DFT results

According to one-shot HSE06 on r2SCAN+rVV10 orbitals and geometries, a free-standing (111) film of 5 cation layers cut from cubic (Fm-3m) HfO2 (at -1.5% biaxial strain, bare, held to its symmetry) (remark: not checked against measurements; keeps its phase only while its symmetry is held; the k-mesh can miss a band edge) has a mean electron affinity χ of the two faces, referenced to the bulk conduction band minimum of 2.54 eV. According to HSE06 on r2SCAN+rVV10 geometries, a free-standing (010) film of 6 cation layers cut from polar orthorhombic (Pca21) ZrO2 (polar axis c, with 1 × (O replaced by 2 F) on each face per 27 Å² cell) (remark: not checked against measurements; the k-mesh can miss a band edge) has a mean electron affinity χ of the two faces, referenced to the bulk conduction band minimum of 4.19 eV. At the r2SCAN+rVV10 level, a t-Hf0.5Zr0.5O2 (001) slab in vacuum (P42/nmc, 6 cation layers) (hkl for a 3.6 × 3.6 × 5.2 Å cell, Hf/Zr planes alternating, +1 O (peroxide) per face per 26 Å²) (remark: not checked against measurements; the k-mesh can miss a band edge) shows a mean electron affinity χ of the two faces, referenced to the bulk conduction band minimum of 3.40 eV.